Computed values

S_Si–H complex near the Si(001)/Si3N4 interface, Si side of interface 1, d = 3.3 Å / r²SCAN (remark: one site in one model; this method missed its lab check) / Si-H bond length (charge state +1): 1.469 Å / harmonic Si-H stretch wavenumber (charge state +1): 2272 cm-1 / anharmonic Si-H stretch wavenumber (charge state +1): 2189 cm-1 / harmonic Si-D stretch wavenumber (charge state +1): 1635 cm-1 / anharmonic Si-D stretch wavenumber (charge state +1): 1592 cm-1
Si dangling bond (backed by two Si and one Ge) with added H near the interface of nitrided SiO2 on Si0.75Ge0.25(110) strained to Si, in the Si0.75Ge0.25, 0.7 Å away from interface 1 / r²SCAN (remark: one site in one model; this method missed its lab check) / Si-H bond length (charge state 0): 1.490 Å / harmonic Si-H stretch wavenumber (charge state 0): 2181 cm-1 / anharmonic Si-H stretch wavenumber (charge state 0): 2114 cm-1 / harmonic Si-D stretch wavenumber (charge state 0): 1569 cm-1 / anharmonic Si-D stretch wavenumber (charge state 0): 1534 cm-1
Si dangling bond (backed by two Si and one O) with added H near the interface of SiO2 on Si(001) under 1.5% biaxial tension, Si side of interface 2, d = 0.8 Å / r²SCAN (remark: one site in one model; this method missed its lab check) / Si-H bond length (charge state 0): 1.466 Å / harmonic Si-H stretch wavenumber (charge state 0): 2338 cm-1 / anharmonic Si-H stretch wavenumber (charge state 0): 2282 cm-1 / harmonic Si-D stretch wavenumber (charge state 0): 1682 cm-1 / anharmonic Si-D stretch wavenumber (charge state 0): 1653 cm-1